ωB97X-D3(BJ) predicts that gaseous BBr3(PMe3)⁻ (doublet, in loosely held pieces, anion of: tribromo(trimethylphosphine)boron) has a minimum B-Br distance of 1.968 Å and a distance between B and P of 1.877 Å.